Simulation summary

N dopant at the O site of amorphous In-Ga-O with cation ratio In:Ga = 1:5, on a threefold-coordinated O site with Ga neighbors at 1.87, 1.91 and 1.92 Å in the pristine host; DFT-r2SCAN (remark: a learned potential made the glass; not checked against measurements, and a related check on crystals missed; the RPA puts such levels lower in energy; one site in one model); (+/-) charge transition level below the CBM 0.49 eV
amorphous In-Zn oxide (In:Zn = 5:1), In atom (bonded to 5 O; 3.25 Å from the defect) at interstitial H (charge +1; as a hydroxyl; nearest metals In at 2.5 Å, In at 2.7 Å, In at 2.8 Å, In at 2.8 Å and In at 2.9 Å); DFT-r2SCAN (remark: not checked against measurements; a learned potential made the glass; without the cell's charged background, about 0.2 eV higher per unit of positive charge; with the core hole its sign may differ); In 1s binding energy shift in the initial-state approximation, relative to the In mean in the pristine film 0.19 eV; defect-induced initial-state shift in the In 1s binding energy of the same atom -0.08 eV
the (411) twin boundary in C11b MoSi2; DFT-PBEsol (remark: not checked against measurements); grain-boundary energy, γGB 1.998 J m⁻²
an isolated pair of neutral Ne and Te atoms, lowest electronic state found, spin-unrestricted; scalar-relativistic r2SCAN; N↑ − N↓ at 0.5 Å separation 0.00; N↑ − N↓ at 0.6 Å separation 0.00; N↑ − N↓ at 0.7 Å separation 0.00; N↑ − N↓ at 0.8 Å separation 0.00; N↑ − N↓ at 0.9 Å separation 0.00; N↑ − N↓ at 1 Å separation 0.00
CH2OH* → CH2* + OH* on Cu(111); harmonic transition-state theory on optB88-vdW//rev-vdW-DF2 (remark: the same calculation in rev-vdW-DF2 missed its lab check on barriers); base-10 logarithm of the forward reaction rate constant in s⁻¹ at 200 °C 3.9; base-10 logarithm of the forward reaction rate constant in s⁻¹ at 300 °C 5.6; base-10 logarithm of the forward reaction rate constant in s⁻¹ at 400 °C 6.7; common logarithm of the rate constant of the back reaction in s⁻¹ per site, at 300 °C and unit coverages 3.6
Si(111) with a monolayer of H (one on each outermost Si atom), etch step (*Si)GeI3 → *SiI + GeI2(g) (GeI2 leaving), simulation cell of 1.15 nm²; rev-vdW-DF2//r2SCAN+rVV10 (remark: r2SCAN+rVV10 missed its lab check on desorption); ΔE for the reaction giving separated products 0.60 eV
a-In-Zn-O (cation ratio In:Zn = 1:2), O atom (neighbours Zn at 2.04 Å (which has 4 O), In at 2.13 Å (4 O), In at 2.22 Å (6 O), In at 2.31 Å (6 O); 2.98 Å from the defect) at an O vacancy (charge +1; the missing O was bonded to 4 In; nearest metals In at 1.9 Å, In at 2.1 Å, In at 2.5 Å, Zn at 2.9 Å and In at 2.9 Å); LAK on r2SCAN geometries (remark: a learned potential made the glass; it may ionize in a larger cell; this form is never the stable one in HSE06); s-channel spin population in the atom's projector augmented-wave sphere 0.007 electrons; on-site p spin magnetisation within the PAW radius 0.071 electrons
single HCl molecule on a suspended graphene membrane with one hydrogen-passivated pore (ten atoms of two fused rings removed, 8 edge sites, one H per site); RPBE-D3(0) on r2SCAN+rVV10 geometries (remark: r2SCAN+rVV10 missed its lab check on the few such cases measured; partly strain, at r2SCAN+rVV10's lattice constant; only a gas that has settled in a well meets a barrier); potential energy at the permeation saddle point relative to infinite gas–sheet separation -0.109 eV
OH-terminated a-SiO2, 4.1 OH/nm², etch step (*O)SiF3 + HF(g) + NH3(g) → *OH + NH3(g) + SiF4(g) (HF breaking the last Si-O back bond, with NH3 as the proton's relay; once the site has reacted with 1 HF), initial bond lengths at one Si site: Si–F 1.56, 1.57, 1.57 Å, Si–O 1.59 Å, cell area 1.45 nm²; r2SCAN+rVV10 (remark: one patch of a glass that a learned potential made; one site of one small amorphous model; the saddle covers only a later part of the step; the surface is metastable, as it has a lower form); r(Si-F) at the TS, bond formed 1.57 Å; r(N-H) at the TS, bond formed 1.01 Å; r(O-H) at the TS, bond formed 1.16 Å; F-H separation at the saddle point (bond broken in the reaction) 3.66 Å; N-H separation at the saddle point (bond broken in the reaction) 1.35 Å; Si-O separation at the saddle point (bond broken in the reaction) 2.62 Å
gaseous BMe2(NHtBu)⁺, doublet, cation of: (tert-butylamino)dimethylborane; ωB97X-D3(BJ); ZPE 5.859 eV
adsorbed ZrCl4 on a hydroxylated monoclinic HfO2(-111) slab with 2.3 terminal OH, 2.3 bridging OH and 2.3 H2O per square nanometre, coverage 0.76 × 10¹⁴ cm⁻², molecular state; r2SCAN+rVV10 (remark: a bond of the surface opens); d_min(Cl_ads-Hf_surf) 2.69 Å; d_min(Zr_ads-O_surf) 2.13 Å; shortest O-H···Cl hydrogen bond length, from surface H to acceptor Cl 2.13 Å; largest Zr-Cl bond length change upon adsorption 0.222 Å
Σ33 (441)[1-10] symmetric tilt grain boundary in bcc W; PBEsol with spin–orbit coupling + Landauer transport (remark: the same calculation in r2SCAN missed its lab check); specific resistance 1.57 fΩ m²; mean probability of electron backscattering at the interface 54.5 %; ballistic Landauer conductance per unit area 0.3476 ×10¹⁵ S/m²
AlMe2Cl adsorbed on bare NiO(100), coverage 0.73 per nm², intact; HSE06-D3//r2SCAN+rVV10 (remark: not checked against measurements; no Hubbard U; counts from the monomer, though the vapour can be largely dimers); adsorption energy E_ads (negative = exothermic) -2.59 eV
an antiparallel bilayer of SnS2 sliding from AbC AcB to AbC BaC stacking, sites lettered from the bottom, anions in capitals; r2SCAN+rVV10 (remark: not checked against measurements); single-layer 2D elastic constant C11 81.4 N/m; single-layer 2D elastic constant C12 19.9 N/m
one H2O molecule on a substrate-free single-layer h-BN nanosheet with a triangular N-centered tetravacancy lined by 6 O atoms in place of the original rim atoms; HSE06-D3(BJ) on r2SCAN+rVV10 geometries (remark: r2SCAN+rVV10 missed its lab check on the few such cases measured; partly strain, at r2SCAN+rVV10's lattice constant); potential energy at the permeation saddle point relative to infinite gas–sheet separation 0.48 eV; energy difference between the permeation transition state and the physisorbed state 0.85 eV
gas-phase dissociative electron attachment e⁻ + MeC≡CMe → CH3CCCH2 + H⁻, parent molecule: 2-butyne; r2SCAN-D4//ωB97X-D3(BJ) (remark: not checked against measurements); thermodynamic threshold energy at 0 K 2.83 eV
aqueous ZrF3-OZr(OH)3 + HF + H3O⁺ reaction (Zr–O cleavage, ZrO2 cluster model), pathway with the new ligand coordinating to the metal first, 3 additional explicit waters, preformed etchant complex at 1 mol/L; r2SCAN-D4/SMD//B3LYP-D4 (remark: this method missed its lab check; the metal has fewer neighbors than in many solids, so may react far more easily than its film; the metal may hold too few waters; ωB97M-V's barriers on metals are below measured ones; forms with a further bridge, which can be much lower, were left out); overall free-energy barrier ΔG‡ (25 °C, largest climb from the reactants or any earlier minimum) 54.3 kJ/mol; per-bond log10 TST rate (rate in s⁻¹) for 1 M preassociated etchant at T = 25 °C 3.3
Al(CH3CH(CH3)O)Cl dissociation to Al(CH3CH(CH3)O) + Cl on γ-TiAl(110) (Al-terminated, all species adsorbed); r2SCAN+rVV10//rev-vdW-DF2 (remark: this method puts whole depositions too far uphill; the slab's lower magnetic state isn't used); ΔEr (each adsorbed species calculated separately) 0.91 eV
C15 MgCu2; DFT-r2SCAN (remark: not checked against measurements); squared Drude plasma energy 60.0 eV²
amorphous In-Ga-Zn oxide (In:Ga:Zn = 4:2:3), O atom (bonded to 2 In, 1 Ga and 1 Zn at 1.86 to 2.27 Å), defect-free, quenched sample 1; r2SCAN with semicore states (remark: such values missed their lab check; a learned potential made the glass); ¹⁷O QCC (C_Q) 3.14 MHz
gas-phase reaction WOCl4 + HF → WOFCl3 + HCl; transition-state theory on ωB97M(2)//PBE0-D3(BJ) (remark: not checked against measurements; the barrier from the reactants' complex may be much higher); log10(k_obs/s⁻¹) under pseudo-first-order conditions, 100 Pa co-reactant, 200 °C 0.1; log10(k_obs/s⁻¹) under pseudo-first-order conditions, 100 Pa co-reactant, 300 °C 0.6; log10(k_obs/s⁻¹) under pseudo-first-order conditions, 100 Pa co-reactant, 400 °C 1.0
3C-carborundum (F-43m, No. 216), Si-site Mg, ground-state configuration in each charge state; DFT-HSE06 (remark: not checked against measurements); change in defect formation energy at -1.5% volumetric strain under hydrostatic deformation, charge state -1, Fermi level at the VBM 170 meV; change in defect formation energy at +1.5% volumetric strain under hydrostatic deformation, charge state -1, Fermi level at the VBM -169 meV; E_f(ε) − E_f(0) for charge state q = -1 with EF at the VBM, biaxial strain ε = -2% in the (001) plane, most favorable orientation 170 meV; E_f(ε) − E_f(0) for charge state q = -1 with EF at the VBM, biaxial strain ε = +2% in the (001) plane, most favorable orientation -487 meV; strain-induced shift in formation energy for the lowest-energy defect orientation, uniaxial stress along [110], -1% strain, q = -1, EF = E_VBM -18 meV; strain-induced shift in formation energy for the lowest-energy defect orientation, uniaxial stress along [110], +1% strain, q = -1, EF = E_VBM -142 meV
missing oxygen atom in the amorphous InGaZnO4 network, 168-atom cell, configuration 8, Fermi energy at the conduction band edge, ½O2 reference; HISS (remark: a learned potential made the glass; not checked against measurements); site-minimum formation energy, charge 0 2.35 eV
decomposition of adsorbed CH3CHC to adsorbed CH2CHC and adsorbed H on silicon-terminated HfSi(210) (indexed with b < c < a); rev-vdW-DF2 (remark: not checked against measurements); ΔEr (each adsorbed species calculated separately) 0.10 eV